Computed values

[DD-PBE0 on HSE06 geometries] m-hafnium oxide, Y-Ti pair (Y_Hf–Ti_Hf), charge 0, spin 1/2, about C1 symmetry, nucleus: O with 3 Hf at 2.04 to 2.15 Å, 2.69 Å from the atom with the most spin (remark: a lower, rearranged state exists): a_iso(¹⁷O) = -4.48 MHz, anisotropic ¹⁷O hyperfine coupling constant b (A∥ = a + 2b) = -5.90 MHz, ¹⁷O NQCC = -0.56 MHz, spin-up minus spin-down electron count in the atom's Voronoi cell = 0.033 electrons